Task: estimate the DFT (r2SCAN) result for TiRh₃ (Pm-3m, No. 221).
Answer: abs. cross section per particle volume (small sphere in water, 400–700 nm) 6.4 μm²/μm³ and abs. cross section per particle volume (small sphere in water, 700–1350 nm) 2.9 μm²/μm³

Task: estimate the DFT (r2SCAN) result for V₂MnB₂ (P4/mbm, No. 127).
Answer: abs. cross section per particle volume (small sphere in water, 400–700 nm) 10 μm²/μm³ and abs. cross section per particle volume (small sphere in water, 700–1350 nm) 4.2 μm²/μm³

Q: What does DFT (r2SCAN) give for ScMgRh₄Ga₂ (P4/mmm, No. 123)?
A: The abs. cross section per particle volume (small sphere in water, 400–700 nm) is 15 μm²/μm³ and the abs. cross section per particle volume (small sphere in water, 700–1350 nm) is 5.7 μm²/μm³.

Task: estimate the DFT (r2SCAN) result for Sc₆P₂SeS₃ (C2/m, No. 12).
Answer: abs. cross section per particle volume (small sphere in water, 400–700 nm) 18 μm²/μm³ and abs. cross section per particle volume (small sphere in water, 700–1350 nm) 21 μm²/μm³

Q: What does DFT (r2SCAN) give for MoRu₆Al₅ (Immm, No. 71)?
A: The abs. cross section per particle volume (small sphere in water, 400–700 nm) is 9.4 μm²/μm³ and the abs. cross section per particle volume (small sphere in water, 700–1350 nm) is 6.5 μm²/μm³.

Q: What does DFT (r2SCAN) give for Nb12GaSn3 (Pmmm)?
A: The abs. cross section per particle volume (small sphere in water, 400–700 nm) is 11 μm²/μm³ and the abs. cross section per particle volume (small sphere in water, 700–1350 nm) is 4.3 μm²/μm³.

Task: estimate the r²SCAN+rVV10 result for Sr₂ZnAl (R3m, No. 160).
Answer: abs. cross section per particle volume (small sphere in water, 400–700 nm) 49 μm²/μm³ and abs. cross section per particle volume (small sphere in water, 700–1350 nm) 8.3 μm²/μm³

Q: What does DFT (r2SCAN) give for Ba2Zn2In (Cmmm)?
A: The abs. cross section per particle volume (small sphere in water, 400–700 nm) is 31 μm²/μm³ and the abs. cross section per particle volume (small sphere in water, 700–1350 nm) is 6.8 μm²/μm³.

Q: What does DFT (r2SCAN) give for Mg6Ag10Zn (P-31m)?
A: The abs. cross section per particle volume (small sphere in water, 400–700 nm) is 16 μm²/μm³ and the abs. cross section per particle volume (small sphere in water, 700–1350 nm) is 1.5 μm²/μm³.

Q: What does DFT (r2SCAN) give for Sr2SnGe2 (Cmmm)?
A: The abs. cross section per particle volume (small sphere in water, 400–700 nm) is 15 μm²/μm³ and the abs. cross section per particle volume (small sphere in water, 700–1350 nm) is 10 μm²/μm³.

Task: estimate the DFT (r2SCAN) result for La₆Mg₂₃Bi (Fm-3m, No. 225).
Answer: abs. cross section per particle volume (small sphere in water, 400–700 nm) 19 μm²/μm³ and abs. cross section per particle volume (small sphere in water, 700–1350 nm) 4.3 μm²/μm³

Task: estimate the DFT (r2SCAN) result for Y₂Co₃Ga (P6₃/mmc, No. 194).
Answer: abs. cross section per particle volume (small sphere in water, 400–700 nm) 15 μm²/μm³ and abs. cross section per particle volume (small sphere in water, 700–1350 nm) 4.3 μm²/μm³

Q: What does DFT (r2SCAN) give for CaRuAl₄ (Pmma, No. 51)?
A: The abs. cross section per particle volume (small sphere in water, 400–700 nm) is 13 μm²/μm³ and the abs. cross section per particle volume (small sphere in water, 700–1350 nm) is 8.3 μm²/μm³.

Task: estimate the DFT (r2SCAN) result for Y₂RhAl (P2₁/m, No. 11).
Answer: abs. cross section per particle volume (small sphere in water, 400–700 nm) 22 μm²/μm³ and abs. cross section per particle volume (small sphere in water, 700–1350 nm) 4.9 μm²/μm³

Q: What does DFT (r2SCAN) give for LaMg₄Pt₂ (P4₂/mnm, No. 136)?
A: The abs. cross section per particle volume (small sphere in water, 400–700 nm) is 23 μm²/μm³ and the abs. cross section per particle volume (small sphere in water, 700–1350 nm) is 4.4 μm²/μm³.

Task: estimate the DFT (r2SCAN) result for Ba2Pd5Au12 (R-3m).
Answer: abs. cross section per particle volume (small sphere in water, 400–700 nm) 18 μm²/μm³ and abs. cross section per particle volume (small sphere in water, 700–1350 nm) 6.5 μm²/μm³